Calculated properties

SiCl(CH$_3$)$_3$ on Mo(110) by r²SCAN+rVV10//rev-vdW-DF2 (remark: the same calculation in rev-vdW-DF2 missed its lab check on binding energies) -> harmonic free energy of adsorption at 10 Pa (200 °C) 0.39 eV, harmonic free energy of adsorption at 10 Pa (300 °C) 0.62 eV, harmonic free energy of adsorption at 10 Pa (400 °C) 0.86 eV